Computed values

Ca$_2$SrO$_3$ in #71 | DFT (PBEsol) | effective mass of electrons: 0.38 m_e
YLiTe$_2$ in #166 | hybrid DFT (HSE06) | effective mass of electrons: 0.38 m_e
Si2STeSe2 in Cm | vdW-DF2 | effective mass of electrons: 0.70 m_e
ordered Mg$_{0.25}$Hg$_{0.25}$Zn$_{0.5}$Se in #115 | TASK | effective mass of electrons: 0.18 m_e
NbCuF$_6$ in #225 | SCAN+rVV10 | effective mass of electrons: 3.50 m_e
ordered Cs$_{0.5}$K$_{0.5}$NbO$_3$ in #160 | M11-L | effective mass of electrons: 1.70 m_e
Ga$_3$In$_2$P$_3$S$_3$ in #25 | AM05 | effective mass of electrons: 0.15 m_e
tetragonal Cs2TaOCl5 in I4mm | hybrid DFT (HSE06) | effective mass of electrons: 1.78 m_e
Zr$_2$N$_2$O in #139 | DFT (PBEsol) (remark: doubtful) | effective mass of electrons: 0.32 m_e
LaKGe$_2$O$_6$ in #44 | DFT (LDA) | effective mass of electrons: 0.34 m_e
MgBeSi$_2$P$_4$ in #82 | DFT (PBEsol) | effective mass of electrons: 0.42 m_e
ordered Hg$_{0.5}$Zn$_{0.5}$Se$_{0.5}$S$_{0.5}$ in #9 | DFT (r2SCAN) | effective mass of electrons: 0.08 m_e
SnPtScLi in #216 | DFT (r2SCAN) | effective mass of electrons: 1.66 m_e
Zn$_2$MgS$_2$Te in #156 | DFT (PBEsol) | effective mass of electrons: 0.15 m_e
In$_2$Sc$_2$YN$_5$ in #12 | DFT (PBEsol) | effective mass of electrons: 0.48 m_e
Au$_2$ThRb$_2$Te$_4$ in #12 | DFT (r2SCAN) | effective mass of electrons: 0.57 m_e